First-principles data

Q: What does HSEsol give for Cu2O2S2Sr2Zn in I4/mmm?
A: The calculated minimum direct energy gap is 2.50 eV, the ρ is 5.60 g/cm3 and the formation energy ΔEcp relative to the most competing phases is 34 meV atom⁻¹.

Task: estimate the r2SCAN result for distorted inverse trirutile Mn2O6Te.
Answer: heat of formation -1.65 eV per atom

Q: What does HSE06 give for Al2SeSi in I-42d?
A: The volume is 23.4 A^3/atom.

Q: What does r2SCAN give for Ti3GeN in Cmcm?
A: The ρ is 5.72 g/cm3, the formation energy ΔEcp relative to the most competing phases is -36 meV atom⁻¹, the cohesive energy (E_coh) is 5.81 eV per atom and the total density of states (TDOS) at EF is 0.47 per eV per atom.

Task: estimate the rev-vdW-DF2 result for Ca2N in R-3m.
Answer: net magnetization 0.00 μ_B/atom

Task: estimate the Boltzmann equation in r2SCAN+rVV10 result for arsenopyrite-type CoSb2 (temperature: 300) (remark: without scattering by electrons; metallic, and in good metals electrons carry most of the heat; the lattice part leaves out scattering by electrons, so may be too high).
Answer: direction-averaged lattice thermal conductivity κL at 300 K from dispersion-corrected r2SCAN 15.12 W/(m·K), lowest directional κL at 300 K (r2SCAN, phonon BTE) 11.01 W/(m·K) and lattice thermal conductivity anisotropy ratio κ_max/κ_min at 300 K (BTE, r2SCAN) 1.62

Task: estimate the r2SCAN result for a (310)-oriented surface of Al2OZr3 in P4/mbm.
Answer: surface energy per unit area 1.43 J m-2

Task: estimate the HSE06 result for Mg3O8V2 in R-3m.
Answer: highest principal lattice thermal conductivity at 300 K from the Peierls–Boltzmann equation with the HSE06 hybrid functional 8.38 W/(m·K)